1. calcium titanium tin oxide (Ca2Ti2SnO8) [#12]: r2SCAN+rVV10 compression modulus 136 GPa
2. Gd2MnAl3 intermetallic [#194]: r²SCAN compression modulus 75 GPa
3. AlSbSe [Pm]: r2SCAN+rVV10 compression modulus 24 GPa
4. sodium copper platinum oxide (NaCuPt2O6) [#65]: r2SCAN+U compression modulus 168 GPa
5. Ni2RhIr2 intermetallic [#63]: r2SCAN+rVV10 compression modulus 312 GPa
6. CuZnSe2 [P3m1]: r²SCAN compression modulus 70 GPa
7. ordered In0.8Ga0.2N [#136]: r2SCAN+rVV10 compression modulus 142 GPa
8. ZnGaPS [#25]: r²SCAN compression modulus 79 GPa